DFT results

formula, case, theory, remark, conduction band minimum minus the (+1/-1) transition level from the lowest formation energy over sites in each charge state (only the hydride included for -1) [eV]
H_i in amorphous InGaZnO4 with a low mass density of 5.53 g/cm³, mean of the samples, r2SCAN, a learned potential made the glass; not checked against measurements; the RPA puts such levels lower in energy, -0.89